Computed values

(001) Cd1 Hf1 O3 surface (space group C2/m), film thickness 7.1 Å by DFT-PBE => ionization potential 6.2 eV